DFT results

We ran r²SCAN+U on LaMn3Cr4O12 in Im-3 and found that its cell volume per atom is 10.2 Å3/atom.
We ran r²SCAN+U on spiroffite-type Co2Te3O8 and found that its density ρ is 5.46 g cm⁻³ and its energy above the convex hull of competing phases is -25 meV/atom.
We ran the study of a defect (r²SCAN+rVV10, against HSE06's band edges) on a P atom occupying a Se lattice site in ordered CdTe0.5Se0.5 in P-4m2 and found that its E_form (mid-gap Fermi level, growth conditions favoring the defect) is 0.72 eV.
When ReGa20Sc11O48 in F222 is calculated with DFT (r2SCAN), the density ρ is 5.56 g cm⁻³, the energy above the convex hull of competing phases is 87 meV/atom and the cohesive energy is 5.65 eV atom⁻¹.
When K3Sb2Cl9 in Pnma is calculated with hybrid DFT (HSE06), the calculated smallest valence-to-conduction band separation at the same k-point is 3.59 eV.
When an I atom occupying a Te lattice site in ThTl4Te4 in C2/m is calculated with the study of a defect (r²SCAN, against HSE06's band edges), the E_form (mid-gap Fermi level, growth conditions favoring the defect) is 0.44 eV.
When BiGeTe3 in R-3 is calculated with DFT (r2SCAN), the density ρ is 6.17 g cm⁻³, the energy above the convex hull of competing phases is -38 meV/atom and the cohesive energy is 2.80 eV atom⁻¹.
When Cu2ZnSnTeSe3 in P1 is calculated with hybrid DFT (HSE06), the calculated smallest valence-to-conduction band separation at the same k-point is 0.75 eV.
When Mg3Si4O12 in Cc is calculated with r²SCAN+rVV10, the cell volume per atom is 12.0 Å3/atom.
When the Fe interstitial in GGG (Ga5Gd3O12) is calculated with DFT (r2SCAN) (remark: with the framework broken), the Fe binding energy (one added atom) is -4.68 eV.
We ran DFT (r2SCAN) on Hf6ZrTi in P-6m2 and found that its cell volume per atom is 21.9 Å3/atom.
We ran r²SCAN+rVV10, against HSE06's band edges on the H interstitial in SnIn2ZnAs4 in I-42m and found that its ΔE_form(H_i, q = +1) at the VBM is 1.06 eV.
When YAu3Ga2 in Imma is calculated with DFT (r2SCAN), the E_form is -0.45 eV atom⁻¹.
We ran r²SCAN+rVV10 on Pr4SbSe3 in Cmmm and found that its density ρ is 6.70 g cm⁻³, its energy above the convex hull of competing phases is 7 meV/atom and its electronic density of states at the Fermi level N(EF) is 0.45 per eV per atom.
When ordered Bi2Te2.5S0.5(40-1) in Cm is calculated with r²SCAN+rVV10, the surface formation energy is 0.33 J m-2.
We ran DFT (r2SCAN) on Mg2Ir in I4/mmm and found that its incompressibility is 84 GPa.
When MnLiAsO4 in Pnma is calculated with r²SCAN+U, the cell volume per atom is 11.6 Å3/atom.
When the neutral N vacancy in cubic antiperovskite Ca3SbN is calculated with r²SCAN with the RPA's correction, the RPA-corrected E_f(V_N) is 3.35 eV.
When Dy2S3 in Pnma is calculated with derived from a search for surface states (r²SCAN+rVV10) (remark: may differ on a face or cut of like energy; 4f levels left out), the fraction of the bulk semilocal band gap retained at the surface is 98 %.
When AlO in Pnnm is calculated with DFT (r2SCAN), the E_form is -2.58 eV atom⁻¹.
We ran r²SCAN+rVV10 on BiAgP2Se6 in R-3 and found that its total magnetic moment per atom is 0.00 μB per atom.
When InNaTe2 in I4/mcm is calculated with r²SCANh, the calculated smallest valence-to-conduction band separation at the same k-point is 1.70 eV, the calculated SOC-corrected band gap is 1.44 eV, the density ρ is 5.14 g cm⁻³ and the energy above the convex hull of competing phases is 10 meV/atom.
We ran DFT (r2SCAN) on Zn3Pd4Y2(100) in Cmce and found that its surface formation energy is 1.42 J m-2.
We ran DFT (r2SCAN) on half-Heusler LiInSn in F-43m and found that its elastic shear modulus is 28 GPa and its tensile modulus is 68 GPa.